Calculated properties

compound  system  theory  remark  Zn 2p core-level binding energy shift relative to the Zn average in the defect-free film [eV]
amorphous GaZnO_x (Ga/Zn = 1/1)  Zn atom (with a share of the trapped electrons; neighbours O at 1.93, 2.13 and 2.21 Å; nearest metal Ga at 2.39 Å; 1.84 Å from the defect) at an O vacancy (charge 0; the missing O was bonded to 2 Ga and 1 Zn; nearest metals Ga at 1.4 Å, Zn at 1.8 Å, Ga at 2.0 Å, Zn at 3.1 Å and Zn at 3.2 Å)  r2SCAN ΔSCF  not checked against measurements; a learned potential made the glass  0.06